Compound, System, Theory, Remark, "Base-10 logarithm of the rate constant (s⁻¹) at 300 °C, with the adsorbed state as the initial state", "Base-10 logarithm of the rate constant (s⁻¹) at 400 °C, with the adsorbed state as the initial state"
α-cristobalite SiO2(101) surface with a single-silanol density of 4.9 nm⁻², "reaction O-WCl4* + H2S → O-WCl3(SH)* + HCl (co-reactant's ligand exchange; following O-H* + WCl5 → O-WCl4* + HCl; the grafted W is bonded to one O and one OH of the surface), 1.63 nm² cell", transition-state theory on rev-vdW-DF2//r²SCAN+rVV10, r2SCAN+rVV10 missed its lab check on barriers; the products lie above the transition state; the saddle may be that of another motion, 6.8, 7.8